Calculations on substitutional manganese on the hafnium site in m-HfO2 (q = +2, S = 5/2, approximately C1 symmetry) with DD-PBE0 on HSE06 geometries yield a net spin on all the Hf atoms of -0.04 electrons, a net spin on all the Mn atoms of 2.92 electrons and a net spin on all the O atoms of 2.11 electrons.
With r2SCAN, we obtain for As on Si's site next to a vacancy of O in α-quartz SiO2 (space group P3221) (in its lowest form at each charge) (remark: the supercell may bias an open shell's anisotropy; not checked against measurements) a lowest principal value of the elastic dipole (positive if it expands the crystal) (charge 0) of -2.2 eV, a middle principal value of the elastic dipole (positive if it expands the crystal) (charge 0) of -1.2 eV and a highest principal value of the elastic dipole (positive if it expands the crystal) (charge 0) of 2.8 eV.
Calculations on an arsenic vacancy next to hydrogen in an interstitial position in GaAs (net charge 0 e) with r2SCAN (remark: the vacancy's electrons may be shared out unevenly) yield a Bader charge of As (mean over 2 atoms 4.1 Å from the defect's centre) of -0.66 e, a Bader charge of As (one atom 4.4 Å from the defect's centre) of -0.66 e, a Bader charge of As (one atom 4.5 Å from the defect's centre) of -0.67 e and a Bader charge of Ga (one atom 5.0 Å from the defect's centre) of 0.65 e.
Calculations on the Σ37 (743)[-111] symmetric tilt grain boundary in CsCl-type RhAl with PBEsol (remark: not checked against measurements; the work of separation may be too high; may not be converged; may depend on the cell's size) yield a work of separation of 3.54 J/m².
With r2SCAN, we obtain for an O atom (bonded to 3 In and 1 Ga; 2.88 Å from the defect) at interstitial H (charge -1; as H on metal; nearest metals In at 1.8 Å, Ga at 1.8 Å, In at 3.1 Å, Ga at 3.1 Å and In at 3.4 Å) in In-Ga-Zn oxide (amorphous, 3:1:1 metal atomic ratio) (remark: such values missed their lab check; a learned potential made the glass; usually not the lowest form at this charge) a quadrupole coupling C_Q of ¹⁷O of -2.10 MHz and a field-gradient asymmetry η of 0.84.
Calculations on an O atom (neighbours Zn at 2.03 Å (which has 4 O), Zn at 2.03 Å (4 O), In at 2.15 Å (5 O), In at 2.15 Å (4 O); 3.0 Å from the defect) at an O vacancy (charge +1; the missing O was bonded to 3 In and 1 Zn; nearest metals In at 2.3 Å, Zn at 2.5 Å, In at 2.5 Å, In at 2.6 Å and In at 3.0 Å) in In-Ga-Zn oxide (amorphous, 1:3:6 metal atomic ratio) with HSE06 on r2SCAN geometries (remark: a learned potential made the glass; it may ionize in a larger cell; this form is never the stable one in HSE06) yield a net s spin on the atom (in its PAW sphere) of 0.017 electrons and a net p spin on the atom (in its PAW sphere) of 0.056 electrons.
With r2SCAN+rVV10, we obtain for the reaction [C4H10O3P]H* + Ru(EtCp)2 → [C4H10O3P]Ru(EtCp)* + EtCpH (Ru(EtCp)2 = bis(ethylcyclopentadienyl)ruthenium) at a full inhibitor layer of butylphosphonic acid (bound by BuPO3H2 → PC4H10O3* + ½ H2; 5.7 per nm²) on clean Ru(0001) surface (1.57 nm² supercell) (remark: not checked against measurements; from a constrained structure, not a true saddle; the reference layer relaxed to a lower form) a transition-state energy (relative to the separated reactants) of 6.95 eV and an activation barrier (from the adsorbed state) of 7.62 eV.
Calculations on C at the bcc Mo Σ19 (116)[1-10] symmetric tilt boundary (solute coverage of one atom per 0.61 nm²) with r2SCAN (remark: only its sign was checked against measurements) yield a Rice-Wang change in the work of separation per solute atom (negative if embrittling) (solute left where the cleavage finds it) of 0.08 eV and a change in the work of separation per area (solute left where the cleavage finds it) of 0.02 J/m².
With rev-vdW-DF2//r2SCAN+rVV10, we obtain for the etch step (*NH)2(*O)Si(OH) + HF(g) + H2O(g) → (*NH)(*O)SiF(OH) + *NH2 + H2O(g) (HF breaking the Si-N back bond, with H2O as the proton's relay) on amorphous Si2N2O terminated with 1.7 NH2, 3.4 OH and 3.4 NH groups per nm² (attack on the 1.73 Å bond of the Si with pre-reaction bonds to O (1.62, 1.66 Å) and N (1.70, 1.73 Å), in a cell of 1.18 nm²) (remark: r2SCAN+rVV10 missed its lab check on barriers; its edge-sharing tetrahedra may be unusually reactive; one patch of a glass that a learned potential made; one site of one small amorphous model; the surface is metastable, as it has a lower form) an activation barrier (from the adsorbed state) of 1.04 eV, a transition-state energy (relative to the separated reactants) of -0.32 eV and a reverse barrier (from the adsorbed products) of 1.35 eV.
With HSE06 on r2SCAN geometries, we obtain for a Ga atom (neighbours O at 1.82, 1.84, 1.85 and 1.89 Å; nearest metal Zn at 2.71 Å; 4.13 Å from the defect) at an O vacancy (charge +1; the missing O was bonded to 2 In, 1 Ga and 1 Zn; nearest metals Ga at 1.9 Å, Zn at 2.4 Å, In at 2.7 Å, In at 2.8 Å and Zn at 3.4 Å) in amorphous InGaZnO4 of low density (4.75 g/cm³) (remark: a learned potential made the glass; this form is never the stable one in HSE06) a net s spin on the atom (in its PAW sphere) of 0.002 electrons, a net p spin on the atom (in its PAW sphere) of 0.003 electrons and a net d spin on the atom (in its PAW sphere) of 0.001 electrons.
Calculations on Hf0.5Zr0.5O2 in the polar orthorhombic Pca2_1 structure with Gd replacing 3.12% and Ga replacing 3.12% of the cations, charge-balanced by vacancies on 1.56% of the O sites (no applied stress, Hf15Zr15GdGaO63 quasirandom supercell (one configuration), homogeneous reversal via polar-spacer layer interchange) with PBEsol (remark: the same calculation in r2SCAN+rVV10 missed its lab check; real films switch at far lower fields) yield an intrinsic coercive field from the path's steepest slope (forward) of 9.4 MV/cm and an intrinsic coercive field from the path's steepest slope (backward) of 8.5 MV/cm.
Calculations on an isolated neutral Be–Ta atom pair (lowest state identified, spin-unrestricted SCF) with scalar-relativistic LDA (remark: unlike r2SCAN's) yield a net number of unpaired spins (1.8 Å apart) of 1.